First-principles data

With ωB97M-V//r2SCAN+rVV10, we obtain for a neutral B atom on In's site in pristine mixed-dimer-terminated InP(001)-2×4 (2.77 nm² cell) (remark: r2SCAN+rVV10 missed its lab check; includes a rearrangement of the surface) a segregation energy from the sixth atomic layer to the second atomic layer (a fourfold site next to one cation) (negative if favourable) of -0.34 eV.